Calculated properties

An As vacancy in ordered ZnSn0.5Si0.5As2 [I-4, No. 82] was studied in r2SCAN with HSE06 band edges (remark: further charges may be stable), where its no. of unpaired electrons for defect charge +1 equals 0.00, its no. of unpaired electrons for defect charge 0 equals 1 and its no. of unpaired electrons for defect charge -1 equals 0.00.